Computed values

Task: estimate the PBEsol result for Al diffusion along the Σ19 (331)[1-10] symmetric tilt grain boundary in fcc Cu (remark: the same calculation in r2SCAN missed its lab check).
Answer: total activation energy for diffusion along [1-10] 1.32 eV, total activation energy for diffusion along [11-6] 1.35 eV, activation energy difference relative to bulk diffusion, along the easiest direction -0.66 eV and activation enthalpy of s·δ·D_gb relative to volume diffusion, lowest-energy direction -0.80 eV

Task: estimate the r2SCAN result for Sn diffusion along the Σ11 [1-10] symmetric tilt boundary with a (113) boundary plane in fcc Ir (remark: this method missed its lab check).
Answer: total activation energy for diffusion along [1-10] 2.54 eV, total activation energy for diffusion along [33-2] 3.56 eV, activation energy difference relative to bulk diffusion, along the easiest direction -1.34 eV and activation enthalpy of s·δ·D_gb relative to volume diffusion, lowest-energy direction -1.78 eV

Q: What does r2SCAN give for Cl diffusion in bulk Ru (remark: this method missed its lab check)?
A: The Arrhenius activation energy for diffusion, including any point-defect formation term is 4.01 eV.

Task: estimate the RPBE result for intergranular diffusion of Cl along the Σ13 (431)[-111] symmetric tilt grain boundary of bcc Mo (remark: the same calculation in r2SCAN missed its lab check).
Answer: total activation energy for diffusion along [-111] 0.75 eV, total activation energy for diffusion along [2-57] 2.27 eV, activation energy difference relative to bulk diffusion, along the easiest direction -2.25 eV and activation enthalpy of s·δ·D_gb relative to volume diffusion, lowest-energy direction -3.65 eV